Calculated properties

Formula	System	Method	Remark	Result
alpha-aluminium oxide	C_O–Cu_i complex, charge +1, spin 1, about C1 symmetry, nucleus: C with 1 Cu at 1.89 Å and 4 Al at 1.97 to 2.11 Å, part of the defect and with the most spin	HSE	-	smallest-magnitude principal value of the ¹³C hyperfine tensor -19.2 MHz; ¹³C hyperfine tensor eigenvalue with the second-largest absolute value 21.5 MHz; largest-magnitude principal value of the ¹³C hyperfine tensor 78.1 MHz; core polarisation term of the ¹³C isotropic HFCC -51.0 MHz
hydroxylated wurtzite ZnO(10-10) slab with surface densities of 3.0 terminal OH, 3.0 bridging OH and 3.0 H2O per nm²	surface O atom (bonded to H and Zn, and to Al of the adsorbate; donating an H bond to O; level with the adsorbate-free surface's top heavy atom) beside the adsorbed product of the step O-H* + AlMe3 → O-AlMe2* + CH4, adsorption density 0.75 nm⁻²	r2SCAN ΔSCF on r2SCAN+rVV10 geometries	its lab check passed, but had no case like this; the product may have lower forms	binding energy Eb of the oxygen 1s level with respect to the vacuum level of the surface without adsorbates (calibrated to one measured line) 536.12 eV; ΔEB(O 1s) relative to the substrate line 1.17 eV; initial-state contribution to the O 1s core-level shift relative to the substrate peak -0.15 eV; final-state contribution to the O 1s core-level shift relative to the substrate peak 1.32 eV
germanium	As_Ge–Bi_Ge complex, net spin moment: 0 μB for charge +2, 1 μB for charge +1	r²SCAN	one charge is never the lowest (negative U); the pair isn't bound at some charges; this method missed its lab check	transition level ε(+/2+) measured from the VBM 0.18 eV; transition level ε(+/2+) measured down from the CBM 0.27 eV
amorphous GeSe network	reaction Ge-Se + HCl → Ge-Cl + H-Se of one molecule with one Ge-Se bond, at one 2.48 Å bond picked for a low product, with the attacked Ge bonded to 2 Se and 2 Ge, and the leaving Se to 2 Ge at an angle of 86° to the bond	r2SCAN on r2SCAN+rVV10 geometries	the same calculation in r2SCAN+rVV10 missed its lab check on reaction energies; a learned potential made the glass; other bonds change too; the molecule splits at another bond first	reaction energy ΔE referenced to the isolated molecule and the bare glass, negative if favorable 0.14 eV
polar orthorhombic ZrO2 (space group Pca2_1) with 6.25% of the cations replaced by Ca and 12.5% by Nb	at zero stress, single quasirandom Zr26Nb4Ca2O64 supercell without domain walls, tensor axes: 1 long axis, 3 along P (P = 0 in fluorite)	r²SCAN	not checked against measurements	C44 76 GPa; C55 69 GPa; C66 105 GPa
h-boron nitride	Mg_B–N_B complex, at the measured lattice, charge +2, spin 1/2, about C1 symmetry, nucleus: N with 3 N at 1.27 to 1.36 Å, part of the defect, 4.04 Å from the atom with the most spin	HSE	-	¹⁴N HFC principal value Aii (lowest in magnitude) -0.11 MHz; principal component of A(¹⁴N) with the second-largest magnitude 0.20 MHz; A(¹⁴N) principal value (largest in magnitude) -1.20 MHz; core polarisation term of the ¹⁴N isotropic HFCC 0.28 MHz
α-cristobalite SiO2(101) with 4.9 single silanols per nm²	band of the skeletal bend at Mo bonded to five C and O (mixed with the skeletal bend at C bonded to Mo and O; 2 modes per cell) at the reacting site after the step Mo(CO)6 → Mo(CO)5* + CO, 1.6 nm² cell	GGA-PBEsol	such values missed their lab check in r2SCAN+rVV10; the product may have lower forms	harmonic freq. (intensity-weighted avg.) 631 cm⁻¹
SiH2CH3 adsorbed on Si-terminated C54-TiSi2(111) precovered with 8.8 Si per nm²	1.36 nm² cell	rev-vdW-DF2	this method missed its lab check on clean surfaces	E_f [CH4(g)/SiH4(g)/H2(g) reference] -0.45 eV; adsorption energy relative to that on the clean surface (positive = destabilized) -0.16 eV